Simulation summary

compound, space group, system, method, result
Ti₂Sn₂F₁₅, P1, -, r2SCAN+U+rVV10, formation energy -3.1 eV atom⁻¹
Sc5Zr7Ni8Cu4Sn12, Pm, -, r²SCAN, formation energy -0.7 eV atom⁻¹
HgBe₄Te₅, C222, (101) surface, r2SCAN+rVV10, surface energy σ 0.5 J m-2
Sr₃Cu₂Ge₃, Cmcm, -, r²SCAN, bulk modulus B0 50 GPa
NiBe₃, Pmma, -, r²SCAN, magnetic moment per atom 0.0 Bohr magnetons per atom
Tl₂GeO₃, P2₁2₁2₁, -, HSE06, "calculated smallest direct band-gap energy Eg,dir 2.38 eV"
calcite-type magnesium carbonate, -, -, r²SCAN, magnetic moment per atom 0.0 Bohr magnetons per atom
B2TeO6, P21/c, -, r2SCAN+D4, G 54 GPa; tensile modulus 125 GPa